* a-HfSiO4, B_Si defect, mean over sites: HSE06 (remark: this method missed its lab check; a learned potential made the glass; only 3 of 6 sites gave a value) unrelaxed charge transition level from E_VBM, -1 → 0 in the -1 geometry 0.24 eV, vertical charge transition level below the CBM, charge -1 to 0 5.67 eV
* amorphous ZrSiO4, La on Zr's site: HSE06 (remark: this method missed its lab check; a learned potential made the glass) site-to-site standard deviation of the vertical transition level (0 → -1) relative to the valence band maximum 0.15 eV, site-to-site standard deviation of the vertical transition level (-1 → 0) relative to the valence band maximum 0.06 eV